DFT results

PET-OMat-S (machine-learned potential) predicts that W2ReO9 (Cmmm) has an atomic volume of 15.5 Å3/atom.